GdYBiO2 (#139), configurationally random alloy
functional: r²SCAN
mixing energy per atom (ΔE_mix): 0.6 meV per atom
interaction parameter Ω: 0.006 eV per shared site
total spin moment per atom: 0.00 μ_B/atom
crystallographic density D_x: 7.87 g/cc
volume expansion relative to Vegard's rule: 0.2 %

iron trialuminide (FeAl3) (#136), Ga atom occupying an Al lattice site, site 4c at 0 0.5 0, in the growth that favours it most
functional: r2SCAN with HSE06 band edges
remark: Its formation energy is below zero at every Fermi level, so either the crystal takes up this defect in bulk, or a competing phase that would limit it isn't listed
defect formation energy at the valence band maximum (q = 0): -0.11 eV

Cu3Sb0.75Fe0.25S4 (I-42m), random alloy
functional: r²SCAN
formation enthalpy: -0.34 eV per atom

(010) GeSc6Se2Te3 surface (#12), terminated by Sc2TeSe over Sc2GeTe
functional: r²SCAN
half the trace of the surface stress tensor (tensile positive): 1.1 N/m

(110) AlO4V2 surface (#141), terminated by Al over V2O4
functional: r²SCAN
E_vac − E_F: 4.63 eV

(100) dittmarite-type KNiPO4·H2O surface, terminated by O over H, from the bulk band edges
functional: HSE
conduction band minimum below the vacuum level: 1.56 eV

divanadium trisulfide (V2S3) (#2), (010) surface, terminated by VS2 over V2S2
functional: r²SCAN
E_vac − E_F: 5.41 eV

KLaTe2 (#166), Ba atom occupying a K lattice site, in the growth that favours it most
functional: r2SCAN+rVV10 with HSE06 band edges
formation energy with the Fermi level at midgap: -0.67 eV

Ba3Al2Se6 (C2/c), (001) surface, ending in Ba over Se, from the bulk band edges
functional: HSE
ionization energy: 5.44 eV

CaSi2B2O8 (Pnma), B and Si on each other's sites, charge: 0
functional: r²SCAN
ΔE for site exchange of a nearby atom pair: 0.76 eV

rhombohedral lanthanum aluminium oxide, Si atom occupying an Al lattice site complexed with a Si atom occupying an Al lattice site
functional: PBE0
binding energy of the complex for (Si_Al-Si_Al)•• from Si_Al• + Si_Al• (energy cost of separating the pair): -0.23 eV

(001) Co2Si3 surface (#116), terminated by half a layer of CoSi2 over Co
functional: r²SCAN
local moment on the cobalt atoms nearest the surface: 0.04 Bohr magnetons

CuGaS0.75Se1.25 (#122), configurationally random alloy
functional: r²SCAN
formation enthalpy: -0.62 eV per atom

(11-2) O12Ta2Y5 surface (#12), terminated by O over TaO4, O and 2 Y
functional: r²SCAN
Δz of surface O (positive away from the slab center): -0.09 Å

hafnium(IV) sulfide (HfS2) (#194), Al atom occupying a Hf lattice site, in the growth that favours it most
functional: r2SCAN+rVV10 with HSE06 band edges
defect formation energy at the valence band maximum (q = +1): 1.49 eV
defect formation energy at the valence band maximum (q = 0): 1.58 eV
defect formation energy at the valence band maximum (q = -1): 1.99 eV

F2NaO2V (#4), Mg atom occupying a Na lattice site, in the growth that favours it most
functional: r2SCAN with HSE06 band edges
remark: further charges may be stable
formation energy with the Fermi level at midgap: -0.32 eV